Computed values

HSE06 predicts that Heusler AlNbRu₂ (under uniaxial strain of -1.6% in the [001] direction) has an elastic strain energy of 4.735 meV atom⁻¹ and a σ (uniaxial, tension positive) of -6.664 GPa.
r2SCAN+rVV10 gives InVO4 [Cmcm] (+0.75% shear strain between [010] and [001]) an elastic strain energy of 0.115 meV atom⁻¹ and a τ of 0.369 GPa.
r²SCAN gives orthorhombic MgSiN2 [Pna21] (-1.2% uniaxial strain along [100]) an elastic strain energy of 1.231 meV atom⁻¹ and a σ (uniaxial, tension positive) of -3.077 GPa.
SevenNet-l3i5 (machine-learned potential) predicts that rubidium hydrosulfide [Cmcm, orthorhombic] (+2% equibiaxial strain in (001)) has an elastic strain energy of 1.472 meV atom⁻¹ and a mean in-plane normal stress in the tension-positive convention of 0.410 GPa.
r2SCAN+D3(BJ) gives As₃I₄PTe₄ [P3m1, trigonal] (uniaxial [1-100] strain of +2.4%, laterally clamped) an elastic strain energy of 3.805 meV atom⁻¹ and a σ (uniaxial, tension positive) of 1.565 GPa.
GGA-PBEsol predicts that scheelite hafnium germanate (under uniaxial strain of +1.2% in the [100] direction) has an elastic strain energy of 1.443 meV atom⁻¹ and a σ (uniaxial, tension positive) of 3.761 GPa.
TM predicts that AlB₂GaN₄ [Cm, monoclinic] (-0.8% equibiaxial strain in (100)) has an elastic strain energy of 2.068 meV atom⁻¹ and a mean in-plane normal stress in the tension-positive convention of -4.779 GPa.
r2SCAN+rVV10 predicts that orthorhombic germanium telluride (+2% equibiaxial strain in (001)) has an elastic strain energy of 4.558 meV atom⁻¹ and a mean in-plane normal stress in the tension-positive convention of 1.286 GPa.
SCAN+rVV10 predicts that orthorhombic lanthanum scandate ((001)-plane biaxial strain: +1.6%, cell clamped out of plane) has an elastic strain energy of 7.429 meV atom⁻¹ and a mean in-plane normal stress in the tension-positive convention of 5.707 GPa.
PET-OMAD-S+D3(BJ) (machine-learned potential) predicts that Cu₂KNaSe₂ [P-3m1, trigonal] ((0001)-plane biaxial strain: -3%, cell clamped out of plane) has an elastic strain energy of 23.53 meV atom⁻¹ and a mean in-plane normal stress in the tension-positive convention of -6.852 GPa.
N12 gives AgAlS₄Si [I-4, tetragonal] (+1% equibiaxial strain in (001)) an elastic strain energy of 0.348 meV atom⁻¹ and a mean in-plane normal stress in the tension-positive convention of 0.397 GPa.
GGA-PBEsol predicts that D022 Ga₃Nb (under uniaxial strain of -0.8% in the [001] direction) has an elastic strain energy of 0.794 meV atom⁻¹ and a σ (uniaxial, tension positive) of -2.084 GPa.
revTPSS gives tetragonal platinum(II) sulfide (under uniaxial strain of -0.5% in the [100] direction) an elastic strain energy of 0.208 meV atom⁻¹ and a σ (uniaxial, tension positive) of -0.688 GPa.
GGA-PBEsol gives cesium lead bromide [Cmcm, orthorhombic] (+1.2% equibiaxial strain in (010)) an elastic strain energy of 0.668 meV atom⁻¹ and a mean in-plane normal stress in the tension-positive convention of 0.243 GPa.
GFN1-xTB (tight binding) gives spinel zinc gallate [Fd-3m, cubic] (under uniaxial strain of -1.5% in the [111] direction) an elastic strain energy of 1.067 meV atom⁻¹ and a σ (uniaxial, tension positive) of -1.954 GPa.
PET-OMat-S (machine-learned potential) gives Ca₄ClIN₂ [P-6m2, hexagonal] (under uniaxial strain of -1% in the [11-20] direction) an elastic strain energy of 0.709 meV atom⁻¹ and a σ (uniaxial, tension positive) of -1.086 GPa.
r²SCAN predicts that AsGa₃InP₃ [Amm2, orthorhombic] (under uniaxial strain of -0.5% in the [001] direction) has an elastic strain energy of 0.150 meV atom⁻¹ and a σ (uniaxial, tension positive) of -0.432 GPa.
r²SCAN predicts that zinc-blende CdS [F-43m] (+3% shear strain between [110] and [001]) has an elastic strain energy of 1.859 meV atom⁻¹ and a τ of 0.774 GPa.
rVV10 predicts that Cl₃IPt [C2/m, monoclinic] (+2.4% equibiaxial strain in (001)) has an elastic strain energy of 4.372 meV atom⁻¹ and a mean in-plane normal stress in the tension-positive convention of 0.957 GPa.
HISS predicts that SbSO [I4/mmm] (+2% uniaxial strain along [110], other dimensions held) has an elastic strain energy of 4.842 meV atom⁻¹ and a σ (uniaxial, tension positive) of 4.434 GPa.
TM predicts that Al₂GaN₄Sc [Cmmm, orthorhombic] (uniaxial [100] strain of +1.5%, laterally clamped) has an elastic strain energy of 2.924 meV atom⁻¹ and a σ (uniaxial, tension positive) of 6.862 GPa.
r2SCAN+rVV10 gives F₄La₂S₂Sr [I4/mmm, tetragonal] (-0.5% equibiaxial strain in (001)) an elastic strain energy of 0.440 meV atom⁻¹ and a mean in-plane normal stress in the tension-positive convention of -0.796 GPa.
GFN1-xTB (tight binding) gives zinc-blende boron arsenide (+1.8% shear deformation between [110] and [001]) an elastic strain energy of 2.036 meV atom⁻¹ and a τ of 2.767 GPa.
r²SCAN predicts that HgZn3Se2Te2 [R3m] (+1% uniaxial strain along [1-100]) has an elastic strain energy of 0.492 meV atom⁻¹ and a σ (uniaxial, tension positive) of 0.578 GPa.
LDA predicts that silicon phosphide [P-3m1, trigonal] (-2% equibiaxial strain in (0001)) has an elastic strain energy of 9.159 meV atom⁻¹ and a mean in-plane normal stress in the tension-positive convention of -3.864 GPa.
rVV10 predicts that zirconium disulfide [R-3m, rhombohedral] ((0001)-plane biaxial strain: +1%, cell clamped out of plane) has an elastic strain energy of 2.255 meV atom⁻¹ and a mean in-plane normal stress in the tension-positive convention of 1.522 GPa.
LDA gives cubic perovskite CsF₃Hg (-2.4% equibiaxial strain in (111)) an elastic strain energy of 4.373 meV atom⁻¹ and a mean in-plane normal stress in the tension-positive convention of -1.466 GPa.
HSE06 predicts that Cu₄GeS₆Sn [Cm, monoclinic] (+2% equibiaxial strain in (100)) has an elastic strain energy of 6.702 meV atom⁻¹ and a mean in-plane normal stress in the tension-positive convention of 2.689 GPa.
SevenNet-0 (machine-learned potential) predicts that C15 Co₂Zr (under uniaxial strain of +1.6% in the [001] direction) has an elastic strain energy of 1.225 meV atom⁻¹ and a σ (uniaxial, tension positive) of 1.752 GPa.
CHGNet 0.3.0 (machine-learned potential) gives Co4AlIn2Ge [Pmmm] (+4.5% biaxial strain in the (001) plane) an elastic strain energy of 30.26 meV atom⁻¹ and a mean in-plane normal stress in the tension-positive convention of 7.434 GPa.
GGA-PBEsol predicts that chalcopyrite magnesium silicon arsenide [I-42d, tetragonal] (+1.5% equibiaxial strain in (001)) has an elastic strain energy of 1.922 meV atom⁻¹ and a mean in-plane normal stress in the tension-positive convention of 0.868 GPa.
GGA-PBEsol predicts that tetragonal copper(I) tetraiodomercurate(II) (under uniaxial strain of -1.5% in the [001] direction) has an elastic strain energy of 0.353 meV atom⁻¹ and a σ (uniaxial, tension positive) of -0.238 GPa.